Computed values

At the DFT (PBEsol) level, Sr2ScO3F [No. 129] shows a bulk modulus K of 104 GPa. According to DFT (PBEsol), InAsO4 [C2221] (remark: doubtful: it relaxed to a cell whose proportions differ from the given one's by over 8%) has a bulk modulus K of 18 GPa. According to PET-OMat-S+D3(BJ) (machine-learned potential), Ca2CrO3Cl [P4/nmm] has a bulk modulus K of 86 GPa. At the DFT (r2SCAN) level, BaSrHgGe [F-43m] (on the lattice of BaSrHgSn) shows a bulk modulus K of 22 GPa. According to PET-OMat-S (machine-learned potential), Ca2Pd4AgSb3 [No. 115] has a bulk modulus K of 80 GPa. At the DFT (PBEsol) level, TaMo [No. 227] shows a bulk modulus K of 244 GPa. According to EAM (force field), Mo8Ni [No. 139] has a bulk modulus K of 229 GPa. At the B3LYP level, AgScS2 [No. 156] shows a bulk modulus K of 64 GPa. At the PET-OMat-S (machine-learned potential) level, TiRu2RhAl2 [No. 99] shows a bulk modulus K of 194 GPa. According to PET-OMat-S (machine-learned potential), Cu5Al3 [No. 156] has a bulk modulus K of 116 GPa. According to PET-OMAD-S (machine-learned potential), Sr2Cu2SiGe3 [No. 38] has a bulk modulus K of 66 GPa. According to PET-OMat-S (machine-learned potential), ordered In0.2Al0.8Sb [No. 44] has a bulk modulus K of 45 GPa. At the PET-OMat-S (machine-learned potential) level, LiCr2IO6 [No. 146] shows a bulk modulus K of 110 GPa. According to hybrid DFT (HSE06), TaPd5Si [No. 123] has a bulk modulus K of 203 GPa. According to DFT (PBEsol), InGa2Al3P6 [No. 146] has a bulk modulus K of 82 GPa. According to DFT (r2SCAN), SrMg3SiN4 [No. 8] has a bulk modulus K of 123 GPa. According to DFT (r2SCAN), TaHg3 [No. 187] (cell parameters taken from TaAu3) has a bulk modulus K of 222 GPa. At the PET-OMat-S (machine-learned potential) level, Al3Y3AgCuZn [No. 174] shows a bulk modulus K of 76 GPa. According to DFT (PBEsol), Pt2PdNi3 [No. 156] has a bulk modulus K of 237 GPa. According to PET-OMat-S (machine-learned potential), Y2Cr2CSi2 [No. 12] has a bulk modulus K of 124 GPa. At the SevenNet-l3i5 (machine-learned potential) level, NaLi2Ba3SbBi2 [No. 44] shows a bulk modulus K of 27 GPa. At the DFT (r2SCAN) level, RuCoAg2Al6 [P3m1] (on the lattice of RuCoCu2Al6) shows a bulk modulus K of 185 GPa. According to MACE-MPA-0 (machine-learned potential), RhCo2Pt2Al5 [No. 123] has a bulk modulus K of 201 GPa. According to BEEF-vdW, Pb2SBr2 [No. 166] has a bulk modulus K of 17 GPa. According to PET-OMat-S (machine-learned potential), Cr4Zn2CN [No. 164] has a bulk modulus K of 138 GPa. At the EAM (force field) level, TaMoPt8 [No. 65] shows a bulk modulus K of 222 GPa. At the DFT (PBEsol) level, MgZnLa2In2 [No. 63] (remark: doubtful: it relaxed to a cell whose proportions differ from the given one's by over 8%) shows a bulk modulus K of 50 GPa. According to PET-OMAD-S (machine-learned potential), SrCd2InGe [No. 107] has a bulk modulus K of 48 GPa. According to PET-OMAD-S (machine-learned potential), Cd2Be3S3Se2 [No. 44] has a bulk modulus K of 72 GPa. At the DFT (PBEsol) level, LaPd2Sb [No. 225] shows a bulk modulus K of 110 GPa. According to PET-MAD-S 1.6 (machine-learned potential), CdZn2HgTe4 [No. 82] has a bulk modulus K of 43 GPa. According to MACE-MPA-0 (machine-learned potential), BeCd5S4Te2 [P3m1] has a bulk modulus K of 46 GPa.